Simulation summary

HSE run on melt-quenched amorphous La2Si2O7, phosphorus-for-lanthanum substitution, site-averaged (remark: this method failed its lab check; a learned potential made the glass) finished: effective U for charge state +1 = -2.35 eV, effective U for charge state 0 = 2.72 eV
HSE run on melt-quenched amorphous Al2O3, carbon-for-aluminum substitution, site-averaged (remark: this method failed its lab check; a learned potential made the glass) finished: effective U for charge state 0 = -0.89 eV
HSE run on amorphous TiO2, electrons trapped by the film itself, mean over sites (remark: this method failed its lab check; a learned potential made the glass) finished: effective U for charge state -1 = 0.70 eV
HSE run on amorphous SiO2, As on O's site, mean over sites (remark: this method failed its lab check; a learned potential made the glass; HSE06 spreads holes too much in silica) finished: effective U for charge state 0 = 2.36 eV
HSE run on melt-quenched amorphous InGaZnO4, platinum interstitial defect, site-averaged (remark: this method failed its lab check; a learned potential made the glass) finished: effective U for charge state +2 = 1.84 eV, effective U for charge state +1 = -0.57 eV
HSE run on melt-quenched amorphous SrTiO3, hydrogen interstitial defect, site-averaged (remark: this method failed its lab check; a learned potential made the glass; only 3 of 6 sites gave a value) finished: effective U for charge state 0 = 0.05 eV
HSE run on melt-quenched amorphous Al2HfO5, carbon interstitial defect, site-averaged (remark: this method failed its lab check; a learned potential made the glass) finished: effective U for charge state -3 = -0.97 eV
HSE run on melt-quenched amorphous Hf2Si2N2O5, germanium-for-silicon substitution, site-averaged (remark: this method failed its lab check in oxides; a learned potential made the glass) finished: effective U for charge state -1 = -1.32 eV